Calculated properties

| Formula | Symmetry | Method | Result | observed |
|---|---|---|---|---|
| cubic LiZrPdAl | F-43m | r2SCAN + SOC | valence-band spin-splitting energy 33 meV; spin-splitting energy ΔE (CB) 0.00 meV | - |
| Dy3CuSnS7 | P63 | r²SCAN | shear modulus μ 31.2 GPa; elastic modulus 80.8 GPa; Poisson's ratio 0.29; mass density 5.82 g/cm^3; bulk modulus of elasticity 64.9 GPa; A^U 0.30 | density 5.9 g/cm³ (hexagonal, calculated from X-ray cell) |
| monoclinic La₄BiSb₂P | P2/m | r2SCAN+rVV10 | calculated VBM–CBM gap 0.00 eV | - |
| orthorhombic Co₂RhSn₃ | Cmmm | r²SCAN | mean atoms-in-molecules (AIM) charge on Co -0.12 e; mean atoms-in-molecules (AIM) charge on Rh -0.83 e; mean atoms-in-molecules (AIM) charge on Sn 0.36 e | - |
| trigonal LaPtSb | P3m1 | r2SCAN+rVV10 | mean atoms-in-molecules (AIM) charge on La 1.65 e; mean atoms-in-molecules (AIM) charge on Pt -1.27 e; mean atoms-in-molecules (AIM) charge on Sb -0.38 e | - |
| hexagonal Lu₂NS | P6₃/mmc | r²SCAN | optical absorption per unit volume of a small spherical particle in water between 400 and 700 nm 19 μm²/μm³; optical absorption per unit volume of a small spherical particle in water between 700 and 1350 nm 13 μm²/μm³ | - |
| trigonal LaPtSbO₆ | P312 | GW (G0W0 from r2SCAN) | calculated VBM–CBM gap 4.50 eV | - |
| cubic SrYRh₄ | F-43m | r²SCAN | bulk modulus K 142 GPa | - |
| tetragonal Ba₄BiAsO | I4mm | r2SCAN+rVV10 | electron density-of-states effective mass 0.32 m_0; conduction band effective density of states Nc at 300 K 4.6e+18 cm⁻³; energy separation to the next conduction band 0.34 eV; effective mass of a hole (m*h) 0.36 m_0; hole density-of-states effective mass 0.84 m_0; hole effective density of states (Nv) at 300 K 1.9e+19 cm⁻³ | - |
| rhombohedral Rb₃In₃RhO₈ | R-3m | r²SCAN | hole eff. mass (ab plane) 3.9 m_0; c-axis hole effective mass 11 m_0 | - |
| rhombohedral Cu₃Hf₃S₈ | R-3m | r²SCAN | average atomic basin volume of copper from Bader analysis 13.1 Å^3; average atomic basin volume of hafnium from Bader analysis 12.2 Å^3; average atomic basin volume of sulfur from Bader analysis 24.5 Å^3 | - |
| tetragonal FeCuP | P4/nmm | r²SCAN | average atomic basin volume of iron from Bader analysis 9.6 Å^3; average atomic basin volume of copper from Bader analysis 11.4 Å^3; average atomic basin volume of phosphorus from Bader analysis 15.1 Å^3 | - |
| tetragonal CaY₂Cu₂ | P4/mbm | r²SCAN | nearest-neighbour Cu–Cu distance 2.68 Å; shortest Y–Cu distance 2.94 Å; shortest Ca–Cu distance 3.17 Å | - |
| cubic Ni₄PdAu | F-43m | r²SCAN | real part of the dielectric function at 633 nm -7.1; optical dielectric constant (imaginary part, 633 nm) 21 | - |
| monoclinic AgCuF₃ | C2/c | r²SCAN | electron effective mass 5.00 m_0 | - |
| hexagonal Ti₂PdAs₂ | P6₃/mmc | r²SCAN | free-carrier plasma energy without interband screening 1.78 eV; smallest principal value of unscreened ħω_p 1.68 eV; lowest-energy plasmon 18.15 eV; solar absorptance of an opaque sample 46 %; VLT (10 nm film) 25 %; spectral extent of optical hyperbolicity 0.00 eV | - |